rev-vdW-DF2//r2SCAN+rVV10 predicts that the reaction RuO4 → RuO3* + O* on W(110) surface covered by half a monolayer of oxygen on triply coordinated sites in a (2×1) pattern (in-plane cell area 1.13 nm²) (remark: r2SCAN+rVV10 missed its lab check on barriers; a higher saddle may lie on the way; a lower path may exist; other bonds change too) has a TS energy relative to separated reactants of -6.21 eV.

r2SCAN+rVV10 predicts that the reaction O-H* + MoCl5 → O-MoCl4* + HCl on monoclinic HfO2(001) (aminated, bridging NH2: 3.8 nm⁻², bridging OH: 3.8 nm⁻²) (in-plane cell area 1.06 nm²) (remark: this method missed its lab check on barriers; the slab has a lower form) has a TS energy relative to separated reactants of -1.35 eV and a largest step barrier relative to a minimum on the path of 1.03 eV.